Computed values

Crystal	Space group	Method	Result
triclinic Hg8Sb3O4F15	P-1, triclinic	r2SCAN with independent particles and HSE06's gap	electronic contribution to the relative permittivity at the independent-particle level 3.48; polarization-dependent absorption edge shift 1.13 eV; photovoltaic efficiency limit for an absorber thickness of 500 nm 5.8 %; absorption coefficient at 589 nm 0.00 per μm
trigonal BaZnSbH	P3m1, trigonal	r2SCAN with independent particles and r2SCAN's gap	electronic contribution to the relative permittivity at the independent-particle level 10.32; polarization-dependent absorption edge shift 0.28 eV
LiAlC	Pnma	an independent-particle absorption spectrum (r2SCAN, shifted to HSE06's gap)	electronic contribution to the relative permittivity at the independent-particle level 6.52; Δn(ω→0) in the IPA 0.125; static refractive index in the independent-particle approximation 2.55; polarization-dependent absorption edge shift 0.57 eV; calculated optical absorption edge minus bandgap 1.02 eV
rhombohedral K4BeAs2	R-3m, rhombohedral	r2SCAN+rVV10 with independent particles and r2SCAN+rVV10's gap	electronic contribution to the relative permittivity at the independent-particle level 5.02; polarization-dependent absorption edge shift 0.14 eV
orthorhombic AcTeBr	Pmmn, orthorhombic	r2SCAN with independent particles and HSE06's gap	electronic contribution to the relative permittivity at the independent-particle level 4.81; ν_d 10.0; polarization-dependent absorption edge shift 0.25 eV; photovoltaic efficiency limit for an absorber thickness of 500 nm 1.6 %; absorption coefficient at 589 nm 0.00 per μm
2H-LiNbSe2	-	r2SCAN+rVV10 with independent particles and HSE06's gap	electronic contribution to the relative permittivity at the independent-particle level 12.27; polarization-dependent absorption edge shift 0.33 eV; photovoltaic efficiency limit for an absorber thickness of 500 nm 14.4 %; absorption coefficient at 589 nm 22.47 per μm
β-GaAlO3	-	an independent-particle absorption spectrum (r2SCAN, shifted to HSE06's gap)	electronic contribution to the relative permittivity at the independent-particle level 3.13; Δn(ω→0) in the IPA 0.024; static refractive index in the independent-particle approximation 1.77; Δn at 589 nm (for hν < direct E_g) 0.027; sub-direct-gap refractive index n(589 nm) 1.79; polarization-dependent absorption edge shift 0.68 eV
monoclinic Ba2TaN3	C2/c, monoclinic	r2SCAN+rVV10 with independent particles and HSE06's gap	electronic contribution to the relative permittivity at the independent-particle level 5.65; ν_d 12.4; polarization-dependent absorption edge shift 0.20 eV; photovoltaic efficiency limit for an absorber thickness of 500 nm 3.9 %; absorption coefficient at 589 nm 0.00 per μm